First-principles data

At the r2SCAN+rVV10 level, Sb_2 on clean Ge(100)-p(2×2) with buckled dimers (energetically best arrangement flat on the substrate) shows a d_min(Sb-Sb) in the cluster of 2.86 Å, a shortest bond length to surface Ge of 2.68 Å, a Q_Bader of the cluster of 0.13 e, a cluster net spin magnetic moment from Hirshfeld analysis of 0.0 μ_B and an adhesion energy of the cluster to the support, without cluster relaxation energy (positive = attractive) of 4.30 eV.

At the r2SCAN+rVV10 level, a 4-atom Sb cluster supported on H-covered Ru(0001) (one full layer of H, all in fcc hollows) (lowest-energy non-flat-lying structure) shows a d_min(Sb-Sb) in the cluster of 2.84 Å, a shortest bond length to surface H of 2.28 Å, a Q_Bader of the cluster of 0.76 e, a cluster net spin magnetic moment from Hirshfeld analysis of 0.0 μ_B and an adhesion energy of the cluster to the support, without cluster relaxation energy (positive = attractive) of 4.95 eV.

At the PBEsol level, the clean RuAl(110) surface with an adsorbed Sb_6 cluster (lowest-energy non-flat-lying structure) shows a d_min(Sb-Sb) in the cluster of 2.89 Å, a shortest bond length to surface Ru of 2.60 Å, a Q_Bader of the cluster of 0.07 e, a cluster net spin magnetic moment from Hirshfeld analysis of 0.0 μ_B and an adhesion energy of the cluster to the support, without cluster relaxation energy (positive = attractive) of 13.40 eV.

According to r2SCAN+rVV10, a cluster of 2 Sb atoms on the clean β-Si3N4(0001) surface (energetically best arrangement flat on the substrate) (remark: the surface is metastable, as it has a lower form) has a d_min(Sb-Sb) in the cluster of 2.97 Å, a shortest bond length to surface N of 2.11 Å, a Q_Bader of the cluster of 0.91 e, a cluster net spin magnetic moment from Hirshfeld analysis of 0.0 μ_B and an adhesion energy of the cluster to the support, without cluster relaxation energy (positive = attractive) of 5.52 eV.